Simulation summary

Q: What does r2SCAN+U give for BaCrSi2O6 (I4/mmm)?
A: The magnetic moment per atom is 0.0 Bohr magnetons per atom.

Task: estimate the r²SCAN result for AgVO₃ (silver metavanadate) (R-3, no. 148).
Answer: formation energy per atom -1.8 eV atom⁻¹

Q: What does r2SCAN+rVV10 give for Ta₃Bi₂Te₅ (I-43m, no. 217)?
A: The volume per atom is 25 Å^3/atom.

Task: estimate the r²SCAN result for Os₂UP₂ (I4/mmm, no. 139).
Answer: calculated band-gap energy 0.0 eV

Task: estimate the HSE result for TaCuK₂Se₄ (Fddd, no. 70).
Answer: calculated band-gap energy 2.3 eV

Task: estimate the r²SCAN result for Ir₅FeMn₃Sc (I4₁md, no. 109).
Answer: formation energy per atom -0.5 eV atom⁻¹

Task: estimate the optB86b-vdW result for BPN₂F₂ (P-42₁m, no. 113).
Answer: crystallographic density Dx 3.10 g/cm³ and energy relative to competing phases 205 meV/atom

Q: What does r²SCAN give for OsRbO₃ (R-3m, no. 166)?
A: The magnetic moment per atom is 0.0 Bohr magnetons per atom.

Q: What does HSE give for LiBF4 (I41/a)?
A: The calculated band-gap energy is 10.5 eV.

Q: What does r2SCAN+U+rVV10 give for Mn₂F₅ (P-1, no. 2)?
A: The formation energy per atom is -2.8 eV atom⁻¹.

Q: What does r²SCAN give for Ga₂Co₂Ge (P-4c2, no. 116)?
A: The magnetic moment per atom is 0.0 Bohr magnetons per atom.

Task: estimate the PBEsol+DMFT at 600 K, paramagnetic result for Mn₂PrAs₃O₁₂ (P3, no. 143) (double counting: following, kelvin: 600) (remark: 4f levels left out; 4f moments left out).
Answer: paramagnetic DMFT band gap 2.2 eV, largest PM-state long-lived site magnetic moment along one axis calculated with DMFT 4.8 μ_B and largest unscreened (instantaneous) local moment along one axis within DMFT 4.85 μ_B

Task: estimate the r2SCAN+rVV10 result for Al₃AsO₆ (R3, no. 146).
Answer: formation energy per atom -2.8 eV atom⁻¹

Task: estimate the HSE result for Mo₃W₃Na₂Se₆ (P-6, no. 174).
Answer: calculated band-gap energy 0.6 eV

Task: estimate the r2SCAN+rVV10 result for CuI (copper iodide) (P3m1, no. 156).
Answer: crystallographic density Dx 6.04 g/cm³, energy relative to competing phases 14 meV/atom and cohesive energy Ec 2.97 eV atom⁻¹
In experiments on CuI (F-43m), the cohesive energy is 2.66 eV per atom (heats of formation). In experiments on CuI (zincblende, F-43m), the density is 5.667 g/cm³.

Q: What does r2SCANh give for SnTiSr₂O₆ (I4/m, no. 87)?
A: The volume per atom is 12 Å^3/atom.

Task: estimate the r2SCAN+rVV10 result for LuAuSe2 (P21/c).
Answer: formation energy per atom -1.2 eV atom⁻¹

Task: estimate the r²SCAN result for AlZn₃Pd₄ (P4/mmm, no. 123).
Answer: crystallographic density Dx 9.61 g/cm³, energy relative to competing phases 7 meV/atom, cohesive energy Ec 3.72 eV atom⁻¹ and DOS at EF 0.29 per eV per atom

Task: estimate the r2SCAN+rVV10 result for BiNiMn (P4/nmm, no. 129).
Answer: crystallographic density Dx 9.86 g/cm³, energy relative to competing phases 150 meV/atom, cohesive energy Ec 3.68 eV atom⁻¹ and DOS at EF 0.47 per eV per atom

Q: What does r²SCAN give for EuB2O3F2 (P31m)?
A: The crystallographic density Dx is 5.46 g/cm³, the energy relative to competing phases is 36 meV/atom and the cohesive energy Ec is 6.20 eV atom⁻¹.

Q: What does PBE+U give for orthorhombic lanthanum manganite?
A: The largest atomic magnetic moment is 3.41 μ_B, the μ_0M_s is 0.73 T and the ferromagnetic stabilization energy relative to the lowest competing magnetic order is 12 meV per magnetic atom.
Measurements on it find an ordered moment of 3.9 μB (perovskite, for Mn).

Q: What does GGA-PBE give for Zn₅NiLa₂ (Amm2, no. 38)?
A: The K0 is 67 GPa.

Q: What does r2SCAN+U give for Rh₂CrFeO₆ (R3, no. 146)?
A: The largest atomic magnetic moment is 3.90 μ_B and the ferromagnetic stabilization energy relative to the lowest competing magnetic order is -44 meV per magnetic atom.

Q: What does r2SCAN+U give for VMgLa₂O₆ (R-3, no. 148)?
A: The magnetic moment per atom is 0.1 Bohr magnetons per atom.